Computed values

Within r2SCAN, the (114) surface of Ti3NbGaGe7 [Imm2] is found to have a surface energy of 1.24 J/m2.

Within r2SCAN, the (100) Zn2HgSi3As6 surface [Fdd2, no. 43] is found to have a surface energy of 0.66 J/m2.